Computed values

[r²SCAN+rVV10] TlCd3Cl7 (C2/m): volume = 24.4 Å³ per atom